crystal; case; functional; remark; result
the gas-phase protolysis WH2Cp2 + CH3CH2OH → WH2(CH3CH2O)Cp + CpH; -; transition-state theory with Eckart tunneling on r2SCAN-D4//ωB97X-D3(BJ); "the same calculation in ωB97M-V missed its lab check on rates; part of the path wasn't followed, so the barrier may be higher"; "log10 of the bimolecular rate constant in cm³/(molecule·s) at 100 °C (high-pressure limit) -31.2; log10 of the bimolecular rate constant in cm³/(molecule·s) at 200 °C (high-pressure limit) -27.8; log10 of the bimolecular rate constant in cm³/(molecule·s) at 300 °C (high-pressure limit) -25.6; log10 of the bimolecular rate constant in cm³/(molecule·s) at 400 °C (high-pressure limit) -24.0"
hydroxylated (-111) face of monoclinic-phase HfO2 bearing 2.3 terminal and 2.3 bridging OH groups per square nanometer; N atom (bonded to 2 C and Si, and to Hf of the surface) of intact adsorbed SiH3(NMe2), coverage = 0.76/nm2; r2SCAN ΔSCF on r2SCAN+rVV10 geometries; its lab check passed, but had no case like this; N 1s binding energy (referenced to the vacuum level of the adsorbate-free surface, calibrated to one measured line) 403.27 eV